Simulation summary

crystal	case	functional	result
Al2O3(0001) (α phase, clean surface)	N atom (bonded to 2 N, and to Al of the surface) of intact adsorbed benzotriazole, at a coverage of 0.73/nm²	r²SCAN+rVV10	smallest bond length d(N–N) 1.30 Å; length of the longest nitrogen–nitrogen bond 1.35 Å; interatomic distance of the N-Al bond (adsorbate to substrate) 1.97 Å; Δz above the uppermost heavy atom of the adsorbate-free surface 2.2 Å
pristine molybdenum (110) substrate	N atom (bonded to 2 N, and to Mo of the surface) of intact adsorbed benzotriazole, at a coverage of 0.89/nm²	r²SCAN+rVV10	smallest bond length d(N–N) 1.41 Å; length of the longest nitrogen–nitrogen bond 1.51 Å; interatomic distance of the N-Mo bond (adsorbate to substrate) 2.18 Å; Δz above the uppermost heavy atom of the adsorbate-free surface 2.0 Å
gaseous 1,3-diisopropyltriazene (Htriaz)	N atom (bonded to 2 N), isolated molecule	r²SCAN+rVV10	smallest bond length d(N–N) 1.25 Å; length of the longest nitrogen–nitrogen bond 1.34 Å